PtPdV6Si4 in Pm; DFT-r2SCAN; volume: 13.4 Å³ per atom
cubic HgTe in F-43m, Ge_{Hg}, 1 in every 16 substituted; DFT-r2SCAN; lattice constant a: 6.585 Å; mean distance from the doped site to its 4 nearest neighbours: 2.884 Å; change in volume per atom: 0.575 %
orthorhombic BiMnO3, (100) face, 11.2 Å thick layer; HISS (remark: doubtful: this k-mesh is coarse for a metal); ionization potential: 6.35 eV
Sn9Ge3Si8 in C2; DFT-PBEsol (remark: doubtful: it relaxed to a cell whose proportions differ from the given one's by over 8%); energy of mixing from Ge3Si2 and Sn3Si2 in the Imm2 structure: 12.16 meV/atom
indium gallium nitride (In4Ga3N7) in I-4m2; MACE-MPA-0 (machine-learned potential); energy of formation: -0.16 eV per atom
PbAt2 in P6_3mc; HISS+SOC; computed smallest direct gap: 0.823 eV; hole mass (harmonic mean over directions): 0.178 m_e
Hf2InTe4 in P2/m, neutral In-on-Hf antisite (site 2 of 2), 28-atom cell, from the pure elements; DFT-r2SCAN; defect formation energy: 1.33 eV
SiGe in C2, (100) face, hydrogen-terminated film, 12.3 Å thick; optB86b-vdW; electron affinity: 3.71 eV
BaTiPt in P4/nmm, Au substituting for Pt, 1 in 8; DFT (LDA); density of states within about 0.4 eV of the Fermi level: 1.111 states/eV per atom
MgScGa in P-62m, (10-10) surface, 18.1 Å film; r2SCAN+D3(BJ)-ATM; surface energy: 1.64 J/m²
strontium rhenium fluoride (SrReF6) in Fm-3m, (001) face, 13.0 Å thick layer; DFT-HSE06; electron affinity: 3.12 eV
Ga2BN2As in Imm2; DFT-PBEsol (remark: doubtful); hole mass (harmonic mean over directions): 0.234 m_e
FeIr2Pd in R3m, (11-20) surface, 5.4 Å film; HISS (remark: doubtful); work function: 4.83 eV
lithium chromium selenide (LiCrSe2), (11-20) surface slab, ~7 Å thick ({110} of the parent cubic lattice); DFT-HSE06; net moment: 0.75 μB per atom
perovskite ScCrO3; DFT-PBEsol (remark: not the ground state); energy of formation: -2.80 eV per atom
potassium cadmium oxide (K2CdO2) in Pbcn, Cs_{K}, 1 in every 16 substituted; DFT-PBEsol; substitution energy: 0.22 eV
NbMoS3Se in Cm, ultrathin sheet, 1L; SevenNet-l3i5 (machine-learned potential) (remark: doubtful: it includes the strain energy of another functional's geometry); energy of formation: -0.90 eV per atom
La-Au-Sn compound LaAuSn in F-43m; DFT (LDA) (remark: doubtful: the gap is so narrow that the bands may be crossed or inverted); computed band gap: 0.14 eV
tetragonal TlS in I4/mcm, (100) face, 3.8 Å thick layer; DFT-PBEsol; ionization potential: 5.45 eV
lanthanum palladium phosphide (La2Pd6P) in R-3m, (0001) face, 5.7 Å thick layer; DFT-PBEsol; surface energy: 1.13 J/m²
Ni-Hg-Au compound Ni10HgAu in C2/m; SevenNet-0 (machine-learned potential); volume: 12.1 Å³ per atom
Au-Ag-Zn compound Au2AgZn4 in R-3m, (10-11) face, 3.7 Å thick layer; r2SCAN+SOC; density of states within about 0.2 eV of the Fermi level: 0.276 states/eV per atom
rhombohedral BiFeO3 in R3c, K_{Bi}, 1 in every 8 substituted; rev-vdW-DF2; computed gap between filled and empty levels: 0.137 eV
zirconium titanium platinum silicide (ZrTiPt2Si2) in Pmc2_1; rev-vdW-DF2 (remark: doubtful: it includes the strain energy of another functional's geometry); energy of formation: -1.07 eV per atom